Calculated properties

When AgC3Cu2N3S3 (Cm, No. 8) is calculated with DFT-r2SCAN, the volume is 18.6 Å³/atom.

We ran DFT-HSE06 on GaHfRh6 (P4/mmm, No. 123) and found that its DOS within ~0.2 eV of EF is 0.465 states/eV per atom.

In experiments on RuV (Pm-3m), the band gap is 0 eV (CsCl type, a metal, no gap). We ran DFT-HSE06 on CsCl-type RuV and found that its calculated bandgap is 0.00 eV.

As measured, unstrained Nb2Pt (P42/mnm) has a band gap of 0 eV (a metal, no gap). When Nb2Pt (I4/mcm, No. 140) ((001) plane strained biaxially by -0.8%) is calculated with DFT-HSE06, the calculated bandgap is 0.00 eV.

We ran DFT-HSE06 on Cd3Hg2S4Te (Imm2, No. 44) (1 GPa) and found that its volume is 26.9 Å³/atom.

When LiTiRhPb (F-43m) is calculated with TASK, the directionally averaged hole effective mass (harmonic mean) is 0.718 mₑ.

When Al3La2Pt (R-3m, No. 166) is calculated with MACE-MPA-0 (machine-learned potential), the lowest zone-center optical phonon frequency (negative if imaginary) is 65.95 cm-1.

When Al4AsSb3 (P3m1, No. 156) is calculated with DFT-r2SCAN (remark: without LO-TO splitting), the ω_max(Γ) is 357 cm-1.

We ran DFT-r2SCAN on monoclinic NiTi ([100]–[010] shear strain: +1.2%) (remark: without LO-TO splitting) and found that its ω_max(Γ) is 258 cm-1.

We ran DFT-PBEsol on Al2CuNi (Cm, No. 8) and found that its volume is 12.4 Å³/atom.

We ran DFT-r2SCAN on AgO6Sb3 (P2/m, No. 10) (remark: without LO-TO splitting) and found that its ω_max(Γ) is 670 cm-1.

We ran DFT-r2SCAN on K2Li2TeSe (Pmc21) and found that its average bond length from Se to its 4 closest atoms is 2.793 Å.